Computed values

crystal, case, method, remark, "change in vacuum level on surface modification, aligned to the potential in the slab interior [eV]"
"GaN(10-10), with one NH2 on each top Ga and one H on each top N, after adsorbing 6.1 HCl per nm²", 0.99 nm² cell, rev-vdW-DF2//r²SCAN+rVV10, -, 1.08
"I adsorbed on clean Si(111)-2×2 (adatom and rest-atom structure), 11.7 atoms/nm²", "periodic surface cell, 1.53 nm² in area", rev-vdW-DF2//r²SCAN+rVV10, "a rebuilt layer, which a real surface needn't reach; r2SCAN+rVV10 missed its lab check on level shifts", 0.90
"mixed H/Cl-terminated Ge(110), made from the one-H-per-top-Ge-atom surface by replacing 8.8 H per nm² with Cl", "periodic surface cell, 1.36 nm² in area", r²SCAN+rVV10, this method missed its lab check on level shifts, 1.85
"β-Si₃N₄(101̄0) (clean starting surface, H(ads) surface density 4.5 nm⁻²)", "periodic surface cell, 1.32 nm² in area", rev-vdW-DF2//r²SCAN+rVV10, "a rebuilt layer, which a real surface needn't reach", -0.88
"hydroxylated (0001) face of hexagonal-phase La₂O₃ in a rearranged configuration with OH, after exchanging 2.5 OH per square nanometer for chlorine", "periodic surface cell, 1.20 nm² in area", HSE06//r²SCAN+rVV10, "a rebuilt layer, which a real surface needn't reach", 0.98
"initially bare GaAs(110), after adsorbing 6.7 HBr per nm²", 1.35 nm² cell, HSE06//r²SCAN+rVV10, "a rebuilt layer, which a real surface needn't reach; r2SCAN+rVV10 missed its lab check on level shifts", -0.39
"initially bare InP(110), after adsorbing 1.4 Br per nm²", 1.47 nm² cell, RPBE//r²SCAN+rVV10, r2SCAN+rVV10 missed its lab check on level shifts, 0.38
"diamond(100)-(2×1), with one H on each dimer atom, after replacing 15.8 H per nm² by F", 1.01 nm² cell, RPBE//r²SCAN+rVV10, r2SCAN+rVV10 missed its lab check on level shifts, 3.96
rearranged configuration of clean monoclinic HfO₂(001) after HBr adsorption at 11.4 molecules/nm², "periodic surface cell, 1.05 nm² in area", RPBE//r²SCAN+rVV10, "a rebuilt layer, which a real surface needn't reach", 0.43
"monolayer MoS2, after adsorbing 1.4 H per nm²", 1.40 nm² cell, rev-vdW-DF2//r²SCAN+rVV10, -, -0.23
"fluorinated ZnO(101̄0) (wurtzite, rearranged, with F) + 3.0 adsorbed HF per nm²", "periodic surface cell, 1.34 nm² in area", RPBE//r²SCAN+rVV10, "a rebuilt layer, which a real surface needn't reach", -0.53
H-covered 4H-SiC(0001̄) face (H:C = 1:1 in the top layer) after 9.2 H per nm² are replaced by Cl, "periodic surface cell, 0.98 nm² in area", HSE06//r²SCAN+rVV10, "a rebuilt layer, which a real surface needn't reach; on the hexagonally stacked one of this polytype's two terraces; r2SCAN+rVV10 missed its lab check on level shifts", 2.77
"hydroxylated α-Al2O3(1-102), with 4.1 terminal OH and 4.1 bridging OH per nm², after replacing 8.2 OH per nm² by Cl", "periodic surface cell, 1.22 nm² in area", rev-vdW-DF2//r²SCAN+rVV10, "a rebuilt layer, which a real surface needn't reach; the starting surface has a lower form", 1.82
"reconstructed α-cristobalite SiO₂(101) with NH₂, after replacing 1.2 NH₂ per nm² by F", "periodic surface cell, 1.63 nm² in area", rev-vdW-DF2//r²SCAN+rVV10, "the surface is metastable, as it has a lower form", 0.62
OH-terminated MgO(111) (initial bridging hydroxyl density 13.1 nm⁻²) with 13.1 OH/nm² exchanged for F, "periodic surface cell, 0.92 nm² in area", RPBE//r²SCAN+rVV10, -, 4.06
3/4-ML F-covered AlN(0001) (ML = one F per top Al) after uptake of 6.0 HF per nm², "periodic surface cell, 1.00 nm² in area", HSE06//r²SCAN+rVV10, "a rebuilt layer, which a real surface needn't reach; the polar slab has an unscreened field", -0.23